Simulation summary

| Crystal | Space group | Theory | Result |
|---|---|---|---|
| Ge2Te3 | R-3m, No. 166 | vdW-DF-cx | D_calc 6.60 g/cm^3; signed distance to the hull of all other phases (positive above) 37 meV atom⁻¹; D(E_F) 0.55 per eV per atom |
| Sr4Ti3O10 | I4/mmm | r2SCAN meta-GGA | D_calc 5.06 g/cm^3; signed distance to the hull of all other phases (positive above) -1 meV atom⁻¹; cohesion energy 6.32 eV atom⁻¹ |